Computed values

With DD-PBE0 on HSE06 geometries, we obtain for Cd on Sn's site in rutile SnO2 in P42/mnm (charge 0, spin 1, about D2h symmetry, nucleus: Sn with 6 O at 2.06 Å, 3.72 Å from the atom with the most spin, mean of 4 alike) (remark: the isotropic part lacks core polarization) an a_iso(¹¹⁹Sn) of 9.20 MHz and an axial component b of the tin-119 hyperfine tensor (A∥ = A_iso + 2b) of -0.25 MHz.